PBE+D3(BJ) run on monoclinic Ta₂Re₂S₅Se₃ in Pm finished: formation energy per atom = -0.87 eV atom⁻¹